First-principles data

According to HSE06, a substitutional arsenic dopant paired with a substitutional platinum dopant (As_Si–Pt_Si) in Si (charge 0, spin 1/2, about Cs symmetry, nucleus: Pt with 3 Si at 2.31 to 2.33 Å and 1 As at 2.43 Å, part of the defect and with the most spin) (remark: transition-metal guests' couplings missed their lab check; the orbital term is left out, and may be large) has an axial hyperfine parameter b for platinum-195 (defined by A∥ = a + 2b) of 289 MHz.